Simulation summary

[rSCAN] platinum in R-3m (remark: doubtful: it includes the strain energy of another functional's geometry): structural energy difference ΔE relative to the fcc phase = 42.38 meV atom⁻¹